{"formula": "acetylacetonate release SiI3OC(CH3)(CHC(CH3)(O))* → acac* + SiI3* on mixed Ni/Si-terminated NiSi(111)", "case": "acac: acetylacetonate", "xc": "harmonic transition-state theory on RPBE//rev-vdW-DF2", "remark": "only an estimate, as no saddle converged", "log10 kb (s⁻¹ per site, unit coverages) at 300 °C": -3.6, "log10 of the reactive uptake coefficient per gas-surface collision at T = 300 °C": -11.5}
{"formula": "splitting of Rh(CH2CHCH)(CO)2* into Rh(CO)2* + CH2CHCH* on the mixed aluminum/rhodium-terminated RhAl(110) surface", "xc": "harmonic transition-state theory on RPBE//rev-vdW-DF2", "remark": "the saddle has no imaginary mode on a rigid slab", "log10(kf/s⁻¹) at 200 °C": 6.4, "log10(kf/s⁻¹) at 300 °C": 7.5, "log10(kf/s⁻¹) at 400 °C": 8.3, "log10 kb (s⁻¹ per site, unit coverages) at 300 °C": 9.3}
{"formula": "amorphous InGaZnO4 (cooled at 270 K/ps)", "case": "O atom (bonded to 1 In, 1 Ga and 1 Zn at 1.83 to 2.16 Å), defect-free, quenched sample 4", "xc": "r2SCAN with semicore states", "remark": "such values missed their lab check; a learned potential made the glass; the sign means little, as η is near 1", "¹⁷O quadrupolar coupling constant C_Q [MHz]": -4.61}
{"formula": "NH2/NH-terminated amorphous Si3N4 (4.3 NH2/nm², 4.3 NH/nm²)", "case": "reaction N-H* + Hf(MeCp)2Me2 → N-Hf(MeCp)2Me* + CH4 (Hf(MeCp)2Me2 = dimethylbis(methylcyclopentadienyl)hafnium) at a full inhibitor layer of acetic acid (bound by AcOH + NH2* → C2H3O2* + NH3; 4.3 per nm²), less one molecule per cell,, 1.16 nm² surface unit cell", "xc": "optB88-vdW//r2SCAN+rVV10", "remark": "not checked against measurements; crowded by its periodic images; its edge-sharing tetrahedra may be unusually reactive; one patch of a glass that a learned potential made; the slab has a lower form", "transition-state energy relative to the adsorbed state [eV]": 1.90}